With DFT-PBEsol, we obtain for SrCa2F6 (space group P-3m1) a Debye temperature (elastic) of 439.9 K. With MACE-MPA-0 (machine-learned potential), we obtain for Ga2AlAs3 (space group Cm) a Debye temperature (elastic) of 309.2 K. Calculations on bcc Fe (space group Im-3m) with DFT-PBEsol yield a Debye temperature (elastic) of 526.1 K. As measured, it has a Debye temperature of 457 K (single crystal, calorimetric, heat capacity Debye fit). With DFT-PBE, we obtain for ScGaAlN3 (space group I4mm) a Debye temperature (elastic) of 811.7 K. With DFT (r2SCAN), we obtain for ZrMoC2 (space group P4/mmm) (cell parameters taken from TaMoC2) a Debye temperature (elastic) of 781.1 K. Calculations on Ag3In (space group P-6m2) with DFT (r2SCAN) yield a Debye temperature (elastic) of 193.2 K. Calculations on SbPbPO6 (space group P312) with DFT-PBE yield a Debye temperature (elastic) of 396.9 K. Calculations on Li6CoMnN4 (space group I222) with WC (remark: doubtful) yield a Debye temperature (elastic) of 747.2 K. Calculations on Ti (space group P6/mmm) with PET-OMAD-S (machine-learned potential) yield a Debye temperature (elastic) of 426.7 K. When Ti (hcp, P63/mmc) is measured, the Debye temperature is 426 K (0 K, calorimetric). Calculations on PbAl2Te4 (space group I422) with rev-vdW-DF2 yield a Debye temperature (elastic) of 161.6 K. Calculations on MgZnSe2 (space group P3m1) with PBEsol+U yield a Debye temperature (elastic) of 244.9 K. Calculations on InGaAlAs3 (space group P3m1) with DFT-PBEsol yield a Debye temperature (elastic) of 304.4 K. Calculations on InGa2AsSb2 (space group Cm) with MACE-MPA-0+D3(BJ) (machine-learned potential) yield a Debye temperature (elastic) of 219.0 K. Calculations on Zn5SSe3Te (space group Imm2) with DFT-PBE yield a Debye temperature (elastic) of 266.9 K. With DFT-PBE, we obtain for Ti2N2O (space group Cmc21) a Debye temperature (elastic) of 427.1 K. With DFT (r2SCAN), we obtain for V2SiC (space group P4/mmm) a Debye temperature (elastic) of 646.8 K.